When a single gas-phase pair of neutral Be and Cs atoms (putative electronic ground state) is calculated with scalar-relativistic r²SCAN, the energy of the second-lowest electron configuration found relative to the lowest at r = 2.6 Å is 0.49 eV, the energy of the second-lowest electron configuration found relative to the lowest at r = 2.8 Å is 0.24 eV, the energy of the second-lowest electron configuration found relative to the lowest at r = 3 Å is 0.03 eV and the energy of the second-lowest electron configuration found relative to the lowest at r = 3.25 Å is 0.17 eV. We ran scalar-relativistic r²SCAN on a single gas-phase pair of neutral Ti and Ga atoms (putative electronic ground state) and found that its energy of the second-lowest electron configuration found relative to the lowest at r = 2 Å is 0.51 eV and its energy of the second-lowest electron configuration found relative to the lowest at r = 2.2 Å is 0.58 eV. We ran scalar-relativistic r²SCAN on a single gas-phase pair of neutral V and Hf atoms (putative electronic ground state) and found that its energy of the second-lowest electron configuration found relative to the lowest at r = 1.8 Å is 0.58 eV and its energy of the second-lowest electron configuration found relative to the lowest at r = 2 Å is 0.25 eV. We ran scalar-relativistic r²SCAN on a single gas-phase pair of neutral Cl and Tc atoms (putative electronic ground state) and found that its energy of the second-lowest electron configuration found relative to the lowest at r = 0.25 Å is 0.89 eV, its energy of the second-lowest electron configuration found relative to the lowest at r = 0.3 Å is 0.77 eV, its energy of the second-lowest electron configuration found relative to the lowest at r = 0.35 Å is 0.61 eV, its energy of the second-lowest electron configuration found relative to the lowest at r = 0.45 Å is 0.91 eV, its energy of the second-lowest electron configuration found relative to the lowest at r = 0.5 Å is 0.01 eV and its energy of the second-lowest electron configuration found relative to the lowest at r = 0.6 Å is 0.35 eV. We ran scalar-relativistic r²SCAN on a single gas-phase pair of neutral Hf and Os atoms (putative electronic ground state) and found that its energy of the second-lowest electron configuration found relative to the lowest at r = 0.45 Å is 0.10 eV, its energy of the second-lowest electron configuration found relative to the lowest at r = 0.5 Å is 0.26 eV, its energy of the second-lowest electron configuration found relative to the lowest at r = 0.6 Å is 0.13 eV, its energy of the second-lowest electron configuration found relative to the lowest at r = 0.7 Å is 0.05 eV, its energy of the second-lowest electron configuration found relative to the lowest at r = 0.8 Å is 0.01 eV and its energy of the second-lowest electron configuration found relative to the lowest at r = 0.9 Å is 0.18 eV. When a single gas-phase pair of neutral Ru and Pt atoms (putative electronic ground state) is calculated with scalar-relativistic r²SCAN, the energy of the second-lowest electron configuration found relative to the lowest at r = 1.5 Å is 0.64 eV, the energy of the second-lowest electron configuration found relative to the lowest at r = 1.6 Å is 0.24 eV, the energy of the second-lowest electron configuration found relative to the lowest at r = 1.8 Å is 0.43 eV, the energy of the second-lowest electron configuration found relative to the lowest at r = 2 Å is 0.81 eV and the energy of the second-lowest electron configuration found relative to the lowest at r = 2.2 Å is 0.61 eV. We ran scalar-relativistic r²SCAN on an isolated pair of neutral F and Cd atoms (lowest electronic state found) and found that its energy of the second-lowest electron configuration found relative to the lowest at r = 0.6 Å is 0.91 eV, its energy of the second-lowest electron configuration found relative to the lowest at r = 0.7 Å is 0.51 eV, its energy of the second-lowest electron configuration found relative to the lowest at r = 0.8 Å is 0.65 eV, its energy of the second-lowest electron configuration found relative to the lowest at r = 0.9 Å is 0.79 eV and its energy of the second-lowest electron configuration found relative to the lowest at r = 1 Å is 0.35 eV. We ran scalar-relativistic r²SCAN on a single gas-phase pair of neutral Se and Os atoms (putative electronic ground state) and found that its energy of the second-lowest electron configuration found relative to the lowest at r = 0.45 Å is 0.79 eV, its energy of the second-lowest electron configuration found relative to the lowest at r = 0.6 Å is 0.94 eV, its energy of the second-lowest electron configuration found relative to the lowest at r = 0.7 Å is 0.91 eV, its energy of the second-lowest electron configuration found relative to the lowest at r = 0.8 Å is 0.87 eV, its energy of the second-lowest electron configuration found relative to the lowest at r = 0.9 Å is 0.84 eV and its energy of the second-lowest electron configuration found relative to the lowest at r = 1 Å is 0.58 eV. When a single gas-phase pair of neutral K and Tl atoms (putative electronic ground state) is calculated with scalar-relativistic r²SCAN, the energy of the second-lowest electron configuration found relative to the lowest at r = 0.45 Å is 0.39 eV, the energy of the second-lowest electron configuration found relative to the lowest at r = 0.5 Å is 0.44 eV, the energy of the second-lowest electron configuration found relative to the lowest at r = 0.6 Å is 0.43 eV, the energy of the second-lowest electron configuration found relative to the lowest at r = 0.7 Å is 0.96 eV, the energy of the second-lowest electron configuration found relative to the lowest at r = 1.8 Å is 0.98 eV and the energy of the second-lowest electron configuration found relative to the lowest at r = 2 Å is 0.89 eV. We ran scalar-relativistic r²SCAN on an isolated pair of neutral Nb and Rh atoms (lowest electronic state found) and found that its energy of the second-lowest electron configuration found relative to the lowest at r = 0.35 Å is 0.14 eV, its energy of the second-lowest electron configuration found relative to the lowest at r = 0.4 Å is 0.10 eV, its energy of the second-lowest electron configuration found relative to the lowest at r = 0.45 Å is 0.33 eV, its energy of the second-lowest electron configuration found relative to the lowest at r = 0.5 Å is 0.08 eV, its energy of the second-lowest electron configuration found relative to the lowest at r = 0.6 Å is 0.32 eV and its energy of the second-lowest electron configuration found relative to the lowest at r = 0.7 Å is 0.10 eV. We ran scalar-relativistic r²SCAN on an isolated pair of neutral H and Os atoms (lowest electronic state found) and found that its energy of the second-lowest electron configuration found relative to the lowest at r = 0.07 Å is 0.04 eV, its energy of the second-lowest electron configuration found relative to the lowest at r = 0.1 Å is 0.03 eV, its energy of the second-lowest electron configuration found relative to the lowest at r = 0.15 Å is 0.02 eV, its energy of the second-lowest electron configuration found relative to the lowest at r = 0.2 Å is 0.05 eV, its energy of the second-lowest electron configuration found relative to the lowest at r = 0.25 Å is 0.08 eV and its energy of the second-lowest electron configuration found relative to the lowest at r = 0.3 Å is 0.13 eV. We ran scalar-relativistic r²SCAN on a single gas-phase pair of neutral Co and Xe atoms (putative electronic ground state) and found that its energy of the second-lowest electron configuration found relative to the lowest at r = 1.4 Å is 0.17 eV, its energy of the second-lowest electron configuration found relative to the lowest at r = 1.5 Å is 0.43 eV, its energy of the second-lowest electron configuration found relative to the lowest at r = 1.6 Å is 0.58 eV, its energy of the second-lowest electron configuration found relative to the lowest at r = 1.8 Å is 0.64 eV, its energy of the second-lowest electron configuration found relative to the lowest at r = 2 Å is 0.20 eV and its energy of the second-lowest electron configuration found relative to the lowest at r = 2.2 Å is 0.06 eV. We ran scalar-relativistic r²SCAN on a single gas-phase pair of neutral As and Ta atoms (putative electronic ground state) and found that its energy of the second-lowest electron configuration found relative to the lowest at r = 0.9 Å is 0.30 eV, its energy of the second-lowest electron configuration found relative to the lowest at r = 1 Å is 0.60 eV, its energy of the second-lowest electron configuration found relative to the lowest at r = 1.1 Å is 0.36 eV, its energy of the second-lowest electron configuration found relative to the lowest at r = 1.2 Å is 0.48 eV, its energy of the second-lowest electron configuration found relative to the lowest at r = 1.3 Å is 0.07 eV and its energy of the second-lowest electron configuration found relative to the lowest at r = 1.4 Å is 0.30 eV. When a single gas-phase pair of neutral Fe and Co atoms (putative electronic ground state) is calculated with scalar-relativistic r²SCAN, the energy of the second-lowest electron configuration found relative to the lowest at r = 0.9 Å is 0.05 eV, the energy of the second-lowest electron configuration found relative to the lowest at r = 1 Å is 0.17 eV, the energy of the second-lowest electron configuration found relative to the lowest at r = 1.1 Å is 0.38 eV, the energy of the second-lowest electron configuration found relative to the lowest at r = 1.2 Å is 0.28 eV, the energy of the second-lowest electron configuration found relative to the lowest at r = 1.3 Å is 0.28 eV and the energy of the second-lowest electron configuration found relative to the lowest at r = 1.4 Å is 0.04 eV. When a single gas-phase pair of neutral B and Ni atoms (putative electronic ground state) is calculated with scalar-relativistic r²SCAN, the energy of the second-lowest electron configuration found relative to the lowest at r = 0.1 Å is 0.89 eV, the energy of the second-lowest electron configuration found relative to the lowest at r = 0.125 Å is 0.85 eV, the energy of the second-lowest electron configuration found relative to the lowest at r = 0.15 Å is 0.67 eV, the energy of the second-lowest electron configuration found relative to the lowest at r = 0.2 Å is 0.23 eV, the energy of the second-lowest electron configuration found relative to the lowest at r = 0.25 Å is 0.06 eV and the energy of the second-lowest electron configuration found relative to the lowest at r = 0.3 Å is 0.11 eV. We ran scalar-relativistic r²SCAN on a single gas-phase pair of neutral Ar and Kr atoms (putative electronic ground state) and found that its energy of the second-lowest electron configuration found relative to the lowest at r = 1 Å is 0.11 eV, its energy of the second-lowest electron configuration found relative to the lowest at r = 1.1 Å is 0.60 eV, its energy of the second-lowest electron configuration found relative to the lowest at r = 1.2 Å is 0.25 eV, its energy of the second-lowest electron configuration found relative to the lowest at r = 1.3 Å is 0.38 eV and its energy of the second-lowest electron configuration found relative to the lowest at r = 1.5 Å is 0.16 eV.